Calculated properties

| Crystal | Symmetry | System | Method | Remark | Formation energy from the elements [eV atom⁻¹] |
|---|---|---|---|---|---|
| MgCdZn2O4 | P3m1 | 1 + 1 superlattice | PBEsol | - | -1.65 |
| HfTiC2 | C2/m | - | PBE | - | -0.90 |
| TaAs2 | I4/mmm | - | PET-OMAD-S (machine-learned potential) | - | -0.30 |
| YNiC2 | Amm2 | - | PET-OMat-S (machine-learned potential) | - | -0.39 |
| TaScO4 | Cmmm | - | r2SCAN | - | -3.43 |
| B2CTe | - | sheet | rev-vdW-DF2 | - | 0.82 |
| HfTiTaNbN4 | P2/m | 1 + 1 superlattice | RPBE | doubtful: it includes the strain energy of another functional's geometry | -1.12 |
| SnZrSi4C2Ge4 | Pmm2 | 2/2 SL | SevenNet-0 (machine-learned potential) | - | 0.17 |
| PtSSe | - | sheet | MACE-MPA-0 (machine-learned potential) | doubtful: it includes the strain energy of another functional's geometry | -0.33 |
| Rh2SiGe | Pmc2_1 | 1/1 SL | r2SCAN | - | -0.68 |
| GeSb2Se4 | - | sheet | r2SCAN | doubtful: it includes the strain energy of another functional's geometry | -0.20 |
| TiVNbHfSi8 | Amm2 | 2/2 SL | LDA | doubtful: it includes the strain energy of another functional's geometry | -0.54 |
| In2PSb | R3m | - | AM05 | - | -0.11 |
| GaSbAl2N2As2 | P3m1 | 1/1 SL | MACE-MPA-0 (machine-learned potential) | - | -0.18 |
| MoZrGe2Si2 | Amm2 | - | PBE | - | -0.27 |
| AlAgTe2 | P3m1 | - | LDA | - | -0.18 |
| AlGaAsSb | Pm | 3 + 3 superlattice | AM05 | doubtful: it includes the strain energy of another functional's geometry | -0.20 |
| MnNi | P-6m2 | - | SevenNet-l3i5 (machine-learned potential) | - | 0.06 |
| NbTaN2 | Imm2 | 3/3 SL | PBE | - | -1.13 |
| NbS2 | - | sheet | LDA | doubtful: it includes the strain energy of another functional's geometry | -1.18 |
| Ti2PBr | P-6m2 | - | PW91 | doubtful: it includes the strain energy of another functional's geometry | -0.88 |
| VS2 | - | ultrathin sheet | PET-OMat-S (machine-learned potential) | doubtful: it includes the strain energy of another functional's geometry | -0.89 |
| Cd2Cs2Br3Cl3 | R-3m | 2/2 SL | PBEsol+D3(BJ) | doubtful: it includes the strain energy of another functional's geometry | -1.56 |
| CuAgPdSn | P21 | 2 + 2 superlattice | LDA | doubtful: it includes the strain energy of another functional's geometry | -0.19 |
| Fe2SbSe | P-6m2 | - | LDA | doubtful: it includes the strain energy of another functional's geometry | -0.05 |
| InGa3As2P2 | Pm | - | PBEsol | - | -0.28 |
| K2ClI | R-3m | - | MACE-MPA-0 (machine-learned potential) | - | -1.83 |
| In2Ga2AsSb3 | Pmm2 | - | MACE-MPA-0+D3(BJ) (machine-learned potential) | - | -0.10 |
| Ga2SbBi | R3m | - | PBE+D3 | doubtful: it includes the strain energy of another functional's geometry | -0.07 |
| GaSe | - | ultrathin sheet | MACE-MPA-0 (machine-learned potential) | doubtful: it includes the strain energy of another functional's geometry | -0.61 |
| Hg4CdZnS2Te4 | P3m1 | 1/1 SL | PBE | - | -0.26 |
| Ni4GeSi3 | Pm | - | PBE | - | -0.45 |